Calculated properties

Within r2SCAN+rVV10, In2SeS2 [I41md] is found to have a K/μ of 1.66, a speed of sound (longitudinal) of 3.01 km/s, a transverse sound velocity of 1.74 km/s, a mean acoustic wave velocity of 1.93 km/s, a Debye characteristic temperature of 185 K and a κ_min of 0.37 W/m-K.

Within r²SCAN, hexagonal Cs₆K₇ [P6₃/mmc] is found to have an avg. Bader vol. (Cs) of 85.9 Å³ and an avg. Bader vol. (K) of 100.0 Å³.

tetragonal ScVPd₆ [P4/mmm] was studied in r²SCAN, where its volume dependence of the magnetic moment, ∂ln m/∂ln V equals 2.24 and its K equals 170 GPa.

orthorhombic Ca₆Rh₂Sn [Immm] was studied in r²SCAN, where its total spin magnetic moment with spin-orbit coupling equals 1.20 μB per formula unit.

monoclinic C₇H₇N₅S [C2/c] was studied in r2SCAN+rVV10, where its energy above hull (E_hull) equals 242 meV atom⁻¹, its cohesive energy equals 4.82 eV per atom and its volumetric mass density equals 1.59 g/cm³.

rhombohedral Sr₂Pt₃Sn [R3̄m] was studied in r²SCAN, where its DOS at the Fermi level (SOC included) equals 0.56 per eV per atom.

tetragonal V₂Ru₃In [P4/mmm] was studied in r²SCAN, where its plasma energy ħω_p equals 3.28 eV, its √⟨v_F²⟩ equals 2.82 ×10⁵ m/s, its electrical resistivity times electron MFP equals 14.9 ×10⁻¹⁶ Ω m², its ωp,min equals 1.49 eV, its ωp,max equals 3.87 eV and its ρ0λ along the best axis equals 11.1 ×10⁻¹⁶ Ω m².

Within r2SCAN+rVV10, CsLi2AcBi2 [P-3m1] is found to have a modulus of the bismuth nuclear quadrupole coupling e²Qq/h of 48.6 MHz and a highest Bi NQR frequency of 8.10 MHz.

Within r²SCAN, tetragonal La₂RuPdN [P4/mmm] is found to have a palladium 4d occupation number per atom of 9.3, a centroid of the occupied Pd 4d PDOS (EF = 0) of -2.84 eV, a nitrogen 2p occupation number per atom of 3.9 and a centroid of the occupied N 2p PDOS (EF = 0) of -4.73 eV.

PbInTiBr6 [P1] was studied in HSE06, where its computed smallest direct band-gap energy Eg,dir equals 2.22 eV and its computed electronic band gap Eg with SOC included equals 2.17 eV.

Within HSE06, orthorhombic Cs₂LiNbSe₄ [Fddd] is found to have a computed smallest direct band-gap energy Eg,dir of 2.69 eV and a computed electronic band gap Eg with SOC included of 2.68 eV.

Within r2SCAN+rVV10, rhombohedral PbLu₂Br₂ [R3̄m] is found to have a DOS at the Fermi level (SOC included) of 0.09 per eV per atom.